Calculated properties

r²SCAN+rVV10 gives PdCo2Ni4Se12 (C2/m) a mean Bader basin volume V_Bader of Ni of 10.6 Å3, a mean Bader basin volume V_Bader of Co of 10.1 Å3, a mean Bader basin volume V_Bader of Pd of 18.4 Å3 and a mean Bader basin volume V_Bader of Se of 22.8 Å3.